{"compound": "orthorhombic HfO4Zr", "space_group": "Pmmn", "method": "DFT-PBEsol", "theoretical band gap [eV]": 4.17}
{"compound": "HfZr2C3", "space_group": "P3m1", "method": "DFT-HSE06", "theoretical band gap [eV]": 0.89}
{"compound": "GdOF", "space_group": "R-3m", "method": "WC", "theoretical band gap [eV]": 3.37}
{"compound": "orthorhombic GeSnV2", "space_group": "Pmm2", "method": "DFT-PBEsol", "theoretical band gap [eV]": 0.00}
{"compound": "monoclinic Ag5F8Sc", "space_group": "C2/m", "method": "DFT-HSE06", "theoretical band gap [eV]": 2.61}
{"compound": "tetragonal I3InLi2", "space_group": "P-4m2", "system": "P = 4 GPa", "method": "DD-RSH-CAM+SOC", "theoretical band gap [eV]": 2.91}
{"compound": "tetragonal Ag2GeHgTe4", "space_group": "I-42m", "system": "(100) in-plane biaxial strain of +1.5%, no out-of-plane cell relaxation", "method": "rev-vdW-DF2", "theoretical band gap [eV]": 0.00}
{"compound": "tetragonal GeNb4Ni4Si3", "space_group": "I4mm", "method": "DFT-r2SCAN", "theoretical band gap [eV]": 0.00}
{"compound": "orthorhombic OSe2Zn3", "space_group": "Cmc21", "method": "mBJ", "theoretical band gap [eV]": 2.58}
{"compound": "rhombohedral C2CdNiO6", "space_group": "R-3", "system": "+2% isotropic strain within the (0001) plane", "method": "sX-LDA", "theoretical band gap [eV]": 5.19}
{"compound": "luzonite-type As4Ga3In", "measured": "In0.25Ga0.75As (alloy, F-43m): band gap 1.18 eV (film, strained on GaAs, optical measurement)", "method": "PBEsol0", "theoretical band gap [eV]": 1.65}
{"compound": "tetragonal Ca2LaNiSr", "space_group": "P4/mmm", "method": "HISS", "theoretical band gap [eV]": 0.00}
{"compound": "triclinic BrIS2V", "space_group": "P-1", "system": "constrained to the NbS2IBr lattice", "method": "rev-vdW-DF2", "theoretical band gap [eV]": 0.83}
{"compound": "trigonal HgMg2Se6Zn3", "space_group": "P3m1", "method": "GW (G0W0@r2SCAN)", "theoretical band gap [eV]": 1.49}
{"compound": "orthorhombic Pd5Zr", "space_group": "Cmmm", "method": "WC", "theoretical band gap [eV]": 0.00}
{"compound": "tetragonal S2SeZn3", "space_group": "I-4m2", "system": "-0.5% isotropic strain within the (100) plane", "method": "BLYP+D3(BJ)", "theoretical band gap [eV]": 1.90}
{"compound": "rhombohedral Si5Sn3", "space_group": "R3m", "method": "HSE12s+SOC", "theoretical band gap [eV]": 0.00}
{"compound": "rhombohedral InS3Y", "space_group": "R3c", "method": "BEEF-vdW", "theoretical band gap [eV]": 1.60}
{"compound": "orthorhombic Hg2MgTe3", "space_group": "Imm2", "method": "r2SCAN+SOC", "theoretical band gap [eV]": 0.35}
{"compound": "triclinic AgCdKSSe", "space_group": "P-1", "method": "DFT-HSE06", "theoretical band gap [eV]": 2.68}
{"compound": "rhombohedral AuO2Sc", "space_group": "R-3m", "method": "DFT-HSE06", "theoretical band gap [eV]": 3.02}
{"compound": "trigonal Br6LiRbTe", "space_group": "P312", "system": "constrained to the RbLiTeCl6 lattice", "method": "DFT-HSE06", "theoretical band gap [eV]": 3.22}
{"compound": "monoclinic Cu3InO6Y2", "space_group": "C2/m", "system": "P = 12 GPa", "method": "DFT-HSE06", "theoretical band gap [eV]": 3.52}
{"compound": "SrPdAs", "space_group": "Cmcm", "method": "DFT-HSE06", "theoretical band gap [eV]": 0.00}